Computed values

Calculations on a shorted capacitor of polar (Pca21) Hf0.5Zr0.5O2 (001) between W(110) electrodes (8 cation planes thick, ordered alloy, bcc W strained to fit the film, abrupt single-domain model, polarization counted from cubic fluorite, with 1/2 O removed and 1/2 F added for each outermost cation at its top interface, polarized toward the top interface, at the interface that the polarization points away from) with r²SCAN+rVV10 (remark: not checked against measurements) yield an areal density of Hf(film)–W(electrode) contacts of 15.1 per nm², a minimum distance between Hf in the film and W in the electrode of 2.95 Å and a mean interfacial bond length between film Hf and electrode W of 3.52 Å. Calculations on the short-circuited WSi2/o-Hf0.5Zr0.5O2/WSi2 heterostructure (polar Pca2_1 phase, Si-terminated electrodes, all layers (001)-oriented) (8 cation planes thick, ordered alloy, tetragonal WSi2 strained to fit the film, abrupt single-domain model, polarization counted from cubic fluorite, at the interface that the polarization points toward) with r²SCAN+rVV10 (remark: not checked against measurements; the film reconstructed here) yield an areal density of Hf(film)–W(electrode) contacts of 5.7 per nm², a minimum distance between Hf in the film and W in the electrode of 3.75 Å and a mean interfacial bond length between film Hf and electrode W of 3.90 Å.